First-principles data

Nb8AlC4 [C2/m] | r²SCAN | volume: 14.3 Å³ per atom
orthorhombic ordered Cd0.2Zn0.8O [Cmc2_1] | r²SCAN | volume: 12.6 Å³ per atom
tetragonal LaLuP2O8 [I-4m2] | HSE | volume: 12.7 Å³ per atom
orthorhombic Ru2Sc3Ge3 [Cmcm] | r²SCAN | volume: 17.7 Å³ per atom
tetragonal MgNd2Ge2 [P4/mbm] | r²SCAN | volume: 24.5 Å³ per atom
Sc6Mg3O [R-3m] | r²SCAN | volume: 21.4 Å³ per atom
triclinic Mg2Li2Si5O13 [P-1] | r²SCAN | volume: 11.3 Å³ per atom
orthorhombic Ag2SbSe3 [Pnma] | r²SCAN+rVV10 | volume: 22.5 Å³ per atom
orthorhombic Mn5B6 [Cmmm] | r²SCAN | volume: 8.2 Å³ per atom
triclinic LiGeTe2 [P-1] | r²SCAN | volume: 29.4 Å³ per atom
tetragonal FeBiO4 [I4_1md] | r²SCAN+U | volume: 12.1 Å³ per atom
FeCoAl2 [P4/mmm] | GGA-PBEsol | volume: 11.3 Å³ per atom
monoclinic TaAuMg2O6 [P2_1/m] | r²SCAN | volume: 11.4 Å³ per atom
trigonal ZrFeSbO6 [P312] | r²SCAN | volume: 11.6 Å³ per atom
rhombohedral ordered CdTe0.25S0.75 [R3m] | r²SCAN | volume: 27.6 Å³ per atom
rhombohedral Nb2HfUC4 [R3m] | r²SCAN | volume: 12.4 Å³ per atom